When U4B3C5 (#25) is calculated with DFT-HSE06, the mean density of states in a window of roughly ±0.4 eV centred on EF is 0.659 states/eV per atom. When Ba2As (Pnma) is calculated with r²SCAN+SOC, the mean density of states in a window of roughly ±0.4 eV centred on EF is 0.661 states/eV per atom.